Computed values

| Formula | Space group | Case | Method | Remark | Magnetic moment per atom [Bohr magnetons per atom] |
|---|---|---|---|---|---|
| Rb2CrCl4 | I4/mmm | - | r²SCAN+rVV10 | - | 0.57 |
| (10-10) GdBaO3 surface | R-3c | 5.3 Å thin film | r²SCAN | - | 1.20 |
| Mn2Te3 | P6_3/mcm | - | HLE17 | - | 1.51 |
| PuSb (plutonium monoantimonide) | Fm-3m | (001) surface plane, 9.2 Å thin film | r²SCAN | - | 2.50 |
| (0001) Al4Ir2Mn surface | R-3m | 6.7 Å thin film | r²SCAN | doubtful | 0.44 |
| CoCu3 | C2/m | (010) surface, 6.1 Å film | HISS | - | 0.49 |
| (010) Mn6V5Ge surface | Cmmm | 12.0 Å thin film | GGA-PBEsol | doubtful | 0.15 |
| AgFeO2 (silver ferrite) | - | thin film exposing the (001) face, ca. 10 Å thick, in the ordered crystal's own setting, outermost Ag sites occupied by Cu | r²SCAN | - | 1.06 |
| Eu2SeS3 | Imm2 | - | GGA-PBEsol | - | 2.00 |
| Sc2MnRh3 | P-3m1 | (10-10) surface, 11.5 Å film | HSE | - | 0.83 |
| (001) NbVO4 surface | I4_1/a | 10.1 Å thin film | WC | - | 0.33 |
| ZrCo4P2 | P42/mnm | (001) surface, 3.5 Å film | HSE | - | 0.86 |